Simulation summary

formula	symmetry	theory	film k at 365 nm	n_film(365 nm)
BaMgSn	P4/nmm, #129	r²SCAN, with independent particles	3.16	2.61
CoVO4	P2/c, #13	r²SCAN+U with the gap of HSE06, with independent particles	1.40	3.50
triuranium octoxide	P-62m, #189	r²SCAN, with independent particles	0.91	3.07
half-Heusler LiInGe	-	r²SCAN, with independent particles	3.48	4.02